crystal  space group  functional  DOS near E$_F$ (about ±0.2 eV) [states/eV per atom]
Ru$_3$Ni$_2$Cu  P4mm, tetragonal  BEEF-vdW  1.327